Simulation summary

When CoH₃AsO₆ (space group P2₁, monoclinic) is calculated with r²SCAN+rVV10, the volume is 8.4 Å³ per atom.
When Be₂Ni₃Sb₂ (space group R3̄m, rhombohedral) is calculated with r²SCAN+rVV10, the net magnetic moment is 0.00 μB per atom.
We ran r2SCAN meta-GGA on GaBe₄NTe₄ (space group I4̄, tetragonal) and found that its bulk modulus is 66 GPa.
In experiments on TlS (tetragonal, I4/mcm), the density is 7.62 g/cm³. When TlS (space group R3m, rhombohedral) is calculated with r2SCAN meta-GGA, the density is 7.75 g/cm³, the energy above competing phases is 29 meV/atom and the cohesive energy is 2.83 eV/atom.
We ran HSE06 hybrid DFT on CeCs₂Cl₆ (space group P3̄m1, trigonal) and found that its theoretical least direct gap is 3.21 eV.
We ran constrained RPA (on PBEsol's bands without spin) on Ni₂NaCsF₆ (space group Amm2, orthorhombic) and found that its repulsion U in the frontier d bands by constrained RPA is 8.0 eV, its Hund's coupling J in the frontier d bands by constrained RPA is 0.65 eV, its ratio U/W of the frontier d bands by constrained RPA is 3.41 and its ratio of the cost of moving an electron between two ions to its orbitals' spread by hopping is 4.91.
As measured, LiOH (P4/nmm) has a density of 1.45 g/cm³ (tetragonal). We ran rev-vdW-DF2 on LiOH (space group P4/nmm) and found that its density is 1.47 g/cm³ and its energy above competing phases is -64 meV/atom.
We ran r²SCAN0 on ZrNaRbF₆ (space group C2/m, monoclinic) and found that its net magnetic moment is 0.00 μB per atom.
When NbRuK₂O₆ (space group Imma, orthorhombic) is calculated with DFT (PBEsol), the volume is 14.2 Å³ per atom.
We ran HSE06 hybrid DFT on AlGaLi₂Se₄ (space group I4̄, tetragonal) and found that its formation energy is -1.14 eV per atom.
We ran HSE06 hybrid DFT on Na₂RbCsO₂ (space group P4/nmm, tetragonal) and found that its theoretical least direct gap is 3.49 eV.
Measurements on As2O3 (phase not stated) find a band gap of 4.0 eV (approximate value). When As₂O₃ (space group P4₂/nmc, tetragonal) is calculated with r²SCAN+D4, the theoretical band gap is 2.95 eV.